Computed values

Cu2HfSn in P63/mmc, (10-13) surface by r²SCAN => E_vac − E_F 4.2 eV
Tb4CuS3(01-18) surface in R-3m by r²SCAN => E_vac − E_F 2.8 eV
Ca3Ag3In8(012) surface in Immm by r²SCAN => E_vac − E_F 3.8 eV
Ca3EuO4(110) surface in P4/mmm by r²SCAN+rVV10 => E_vac − E_F 2.4 eV
Au2Ga2Sn(10-10) surface in P63/mmc by r²SCAN => E_vac − E_F 4.3 eV
NaPt4Ga2(100) surface in P42/mnm by r²SCAN => E_vac − E_F 3.9 eV
Mn2Ga2Sn in C2/m, (11-1) surface by r²SCAN => E_vac − E_F 4.0 eV
Er2Os(100) surface in Pnma by r²SCAN => E_vac − E_F 3.0 eV
Zr5Sn3C(21-30) surface in P63/mcm by r²SCAN+rVV10 => E_vac − E_F 4.5 eV
Ti4ZnC3(10-10) surface in P63/mmc by r²SCAN => E_vac − E_F 3.6 eV
BaCu2Ga(11-26) surface in R-3m by GGA-PBEsol => E_vac − E_F 3.0 eV
Hf5BSb3(21-30) surface in P63/mcm by r²SCAN => E_vac − E_F 4.2 eV
Hf5Sn2(401) surface in C2/m by r²SCAN => E_vac − E_F 4.1 eV
Zr3S(310) surface in P42/n by r²SCAN => E_vac − E_F 3.2 eV
Ni2Ir(013) surface in Immm by r²SCAN => E_vac − E_F 5.1 eV
ZrPt8(211) surface in I4/mmm by r²SCAN => E_vac − E_F 5.0 eV
Y2IrGa8(113) surface in P4/mmm by r²SCAN => E_vac − E_F 4.2 eV
Mg5Pd3(101) surface in I4/mcm by r²SCAN+rVV10 => E_vac − E_F 3.7 eV
GdRhTe in F-43m, (110) surface by r²SCAN+rVV10 => E_vac − E_F 3.3 eV
RbMo3Te3 in P63/m, (12-30) surface by r²SCAN+rVV10 => E_vac − E_F 3.6 eV
TaMo in Cmmm, (110) surface by r²SCAN+rVV10 => E_vac − E_F 4.3 eV
Fe5Ni2(105) surface in I4/mmm by r²SCAN => E_vac − E_F 4.6 eV
BaY2O2(103) surface in I4/mmm by r²SCAN+rVV10 => E_vac − E_F 2.8 eV
PtPb2(110) surface in I4/mcm by r²SCAN => E_vac − E_F 3.9 eV